First-principles data

Calculations on a Sn substitutional on Se in α-germanium monoselenide (Pnma) (site fraction 1/16) with PET-OMat-S (machine-learned potential) (remark: doubtful: it includes the strain energy of another functional's geometry) yield a substitution energy of 1.87 eV.
Calculations on Hf3Cr2N5 (I4/mmm) with PBEsol yield a transverse speed of sound in a polycrystal of 3.740 km/s and an elastic Debye temperature of 563.1 K.
With r²SCAN, we obtain for TiZnGa (11-20) (P63/mmc) (6.3 Å thick film) a work function of 4.68 eV.
With LAK, we obtain for AgInSn (F-43m) (remark: doubtful) a density of states within about 0.4 eV of the Fermi level of 0.305 states/eV per atom.